Simulation summary

formula & case & method & nearest-neighbour O–Al spacing (minimum) [Å] & volume of the Voronoi polyhedron around the O solute [Å^3] \\
\hline
asymmetric (-5 -3 4)/(-3 2 1) boundary between θ-CuAl2 grains misoriented by 31° with oxygen in interstitial boundary sites & stability rank 63 (of 88 sites, from the most stable down) by ML interatomic potential, 0.91 solute atoms per nm² of area & r²SCAN & 1.80 & 10.6 \\